Simulation summary

tetragonal SrGaAlS₄ (P4/nbm), Sn incorporated on the Al sublattice (Sn_Al), 1/4 substitution by M05-2X -> calculated energy gap between occupied and unoccupied states 3.002 eV, total spin moment per cell 1 μB, largest atomic spin magnetic moment 0.206 μB